1. Ca3InAl [Cmcm]: r²SCAN closest Ca–Al contact distance 3.24 Å, closest Ca–In contact distance 3.24 Å